O interstitial at the asymmetric 22° (10 -9 -1 7)/(5 -11 6 7) grain boundary in hcp Ru (site no. 26 of 136 in order of increasing energy from a machine-learning potential, 0.84 solutes per nm²) was studied in DFT (PBEsol) (remark: not checked against measurements; the solute changed the boundary's structure), where its impurity segregation energy from the most stable site in the ruthenium bulk (negative if the impurity is bound) equals -2.14 eV.